Computed values

hafnium silicate (HfSiO4) (I41/amd, no. 141), Y substituting for Hf adjacent to F substituting for O, charge +1, spin 1/2, about Cs symmetry, nucleus: F with 1 Si at 1.66 Å, 1 Y at 2.30 Å and 1 Hf at 2.51 Å, part of the defect, 4.33 Å from the atom with the most spin
functional: PBEsol on HSE06 geometries
remark: in a test radical the isotropic part was over 25% off the all-electron value
¹⁹F isotropic hyperfine interaction A_iso: -0.80 MHz
anisotropic ¹⁹F hyperfine constant b (A∥ = a + 2b): 0.41 MHz

germanium (Ge), interstitial F adjacent to a monovacancy, at the measured lattice, charge 0, spin 1/2, about Cs symmetry, nucleus: F with 1 Ge at 1.81 Å, part of the defect, 2.8 Å from the atom with the most spin
functional: PBEsol on HSE06 geometries
remark: sensitive to the k-mesh; in a test radical the isotropic part was over 25% off the all-electron value
¹⁹F isotropic hyperfine interaction A_iso: 87.0 MHz
anisotropic ¹⁹F hyperfine constant b (A∥ = a + 2b): 32.3 MHz

4H-silicon carbide, interstitial F adjacent to vanadium substituting for Si, 4H polytype, charge -1, spin 1/2, on the hexagonal site of Si, about Cs symmetry, nucleus: F with 2 Si at 1.87 to 1.88 Å and 1 V at 1.89 Å, part of the defect, 1.89 Å from the atom with the most spin
functional: HSE06
remark: a mean over unlike nuclei or directions; in a test radical the isotropic part was over 25% off the all-electron value
¹⁹F isotropic hyperfine interaction A_iso: -6.44 MHz
anisotropic ¹⁹F hyperfine constant b (A∥ = a + 2b): 8.12 MHz

monoclinic hafnium oxide (P21/c, no. 14), Sc substituting for Hf adjacent to F substituting for O, charge +1, spin 1/2, on the O site with 3 Hf at a mean 2.08 Å, about C1 symmetry, nucleus: F with 2 Hf at 2.15 to 2.27 Å and 1 Sc at 2.19 Å, part of the defect, 2.78 Å from the atom with the most spin
functional: DD-PBE0 on HSE06 geometries
¹⁹F isotropic hyperfine interaction A_iso: 9.98 MHz
anisotropic ¹⁹F hyperfine constant b (A∥ = a + 2b): 14.2 MHz
site spin magnetisation (Voronoi-cell integration): 0.006 electrons